Calculated properties

Within r2SCAN on HSE06 geometries, the carbon-phosphorus pair (CSi–PSi) in 4H-SiC (4H polytype, charge 0, spin 1/2, on the quasi-cubic site of Si and the quasi-cubic site of Si, about C1 symmetry, nucleus: Si with 4 C at 1.88 to 1.89 Å, 2.67 Å from the atom with the most spin) (remark: this charge is never the stable one) is found to have a Voronoi atomic spin population ρ of 0.037 electrons.